An O interstitial defect in NbAl₃ (I4/mmm, #139) (lowest-energy site, O coordinated by 5 Al and 1 Nb, O from H₂O with H₂ as by-product) was studied in PBEsol on rescaled r2SCAN geometries (remark: not checked against measurements), where its solution energy (without zero-point energy) equals 0.99 eV and its solution energy (with zero-point energy from r2SCAN) equals 0.75 eV. Within r2SCAN, substitutional K on the Ga site in monoclinic Ga₂O₃ (Wyckoff letter i, multiplicity 4, bonded to 6 O, mean bond length 2.00 Å) is found to have a distance from the K atom to its nearest neighbour, O (charge -1) of 2.28 Å, a displacement of the K atom from the lattice site (charge -1) of 0.34 Å, a distance from the K atom to its nearest neighbour, O (charge -2) of 2.29 Å and a displacement of the K atom from the lattice site (charge -2) of 0.25 Å. Within r2SCAN ΔSCF on r2SCAN+rVV10 geometries, an S atom (bonded to 2 H, and to Ti of the surface) of intact adsorbed H2S on clean TiN(100) surface (adsorbed at a surface density of 0.86 × 10¹⁴ per cm²) (remark: not checked against measurements) is found to have a core-level S 2p3/2 binding-energy shift (relative to S bonded to 2 H in gaseous H2S, after adding the adsorbate-free surface's work function) of -2.82 eV, an initial-state part of the S 2p3/2 shift (relative to S bonded to 2 H in gaseous H2S, after adding the adsorbate-free surface's work function) of 0.80 eV and a final-state (screening) part of the S 2p3/2 shift (relative to S bonded to 2 H in gaseous H2S, after adding the adsorbate-free surface's work function) of -3.62 eV. the aqueous reaction HF + SiF2(OH)(OSiF3) → SiF4 + SiF2(OH)2 (undissociated molecules at 1 mol/L in pure water, no explicit solvent) was studied in DLPNO-CCSD(T)/CBS//B3LYP-D4 plus ωB97M-V/SMD solvation (remark: checked against only a few measurements; the continuum hydrates HF too weakly), where its Gibbs energy of reaction at 25 °C equals -21.7 kJ/mol. Vacancy-mediated vanadium diffusion on the Al sublattice in Al (path: the lowest for long-range travel) was studied in r2SCAN, where its migration barrier equals 1.81 eV. Si on Ga's site next to a vacancy of In in InGaZnO4 (P2/m) (Ga and Zn ordered in rows, charge -1, spin 1/2, on the In site with 6 O at a mean 2.19 Å, about C1 symmetry, nucleus: Ga with 5 O at 1.87 to 2.15 Å, 4.79 Å from the atom with the most spin) was studied in PBEsol on HSE06 geometries, where its net spin on the atom (in its Voronoi cell) equals 0.000 electrons. Within r2SCAN molecular dynamics, a PKA on the N sublattice of AlN (P6₃mc, #186) (B4 (wurtzite) structure, knock-on atom with 4 bonds to Al, 192-atom box at 0 K, knock-on direction [0.19 0.81 -1 0.17], 14° from aiming at a first neighbour, Al atom at forward distance 1.8 Å and lateral offset 0.4 Å) (remark: not checked against measurements; from the kinematics of one head-on collision with a free atom) is found to have a minimum Xe ion energy to give the threshold recoil (for any lasting damage) of 169 eV and a minimum electron energy to give the threshold recoil (for any lasting damage) of 293 keV. Within r2SCAN + T-matrix and Boltzmann transport, substitutional Ba on the C site in 3C-SiC (q = +4, no scattering by free electrons or holes) (remark: this method missed its lab check on dopants that give free carriers; the defect's scattering is probably a little low) is found to have a threshold defect concentration (lowering the lattice thermal conductivity at 300 K by 10%) of 2.5e+18 cm⁻³ and a threshold defect concentration (lowering the lattice thermal conductivity at 300 K by 50%) of 3.4e+19 cm⁻³. Within harmonic transition-state theory on r2SCAN+rVV10//rev-vdW-DF2, SiI₂OC(CH₃)(CHC(CH₃)(O))* → acac* + SiI₂* on the Si-terminated NiSi₂(111) surface (acac: acetylacetonate) (remark: the same calculation in rev-vdW-DF2 missed its lab check on barriers; a reactant or product has no intact minimum; further bonds break past the saddle) is found to have a log10 of the forward rate constant in s⁻¹ (200 °C) of -3.5, a log10 of the forward rate constant in s⁻¹ (300 °C) of -0.3 and a log10 of the forward rate constant in s⁻¹ (400 °C) of 1.8. Ni substituting for Al at the coincidence interface of NiAl(110) with Ru(0001) (one antisite atom per 0.93 nm², matched at 8:15 surface cells, rotated by 30°, Ru strained by -0.2% and -2.2%) was studied in PBEsol (remark: the same calculation in r2SCAN missed its lab check; an idealized interface, with no sites tried inside the Ru; the conductor would break within itself first), where its Rice-Wang change in the work of separation per antisite atom (negative if embrittling) (antisite atom on the NiAl fracture surface) equals 0.23 eV. The removal of one surface atom as H2O(g) on reconstructed hydroxylated hexagonal La₂O₃(0001) with OH groups after adsorption of 6.7 HF/nm² (in-plane supercell area: 1.20 nm2) was studied in HSE06//r2SCAN+rVV10 (remark: not checked against measurements; a rebuilt layer, which a real surface needn't reach; an upper bound), where its removal energy (at the easiest site found, with any ligands taken from the surface) equals 1.02 eV. Within HSE06 on r2SCAN geometries, an In atom (bonded to 6 O at 2.03 to 2.41 Å) in a-In-Ga-O (cation ratio In:Ga = 1:1) (quenched sample no. 1, free of defects) (remark: such values missed their lab check, which had only other elements; a learned potential made the glass) is found to have a quadrupole coupling C_Q of ¹¹⁵In of -313 MHz.